First-principles data

| formula | case | method | remark | result |
|---|---|---|---|---|
| zinc blende carborundum | Si_{i} defect, 3C structure, spin-1/2 center with net charge +1 and roughly Cs symmetry | HSE | this charge is never the stable one; the state is in doubt | total spin population on the C atoms 0.32 electrons; total spin population on the Si atoms 0.68 electrons |
| α-quartz silicon dioxide | C_{Si}-C_{Si} associate, spin-1/2 center with charge +1 and roughly C1 symmetry | HSE | - | total spin population on the C atoms 0.00 electrons; total spin population on the O atoms 1.00 electrons; total spin population on the Si atoms 0.00 electrons |